DFT results

## CoSi2 (space group No. 225), B trapped at a vacancy of Si, B adjacent to 4 Co and 3 Si
r²SCAN results
shortest B-Co interatomic distance: 1.98 angstrom
shortest B-Si interatomic distance: 2.33 angstrom
B–vacancy distance (vacancy on the nearest ideal Si site): 0.51 angstrom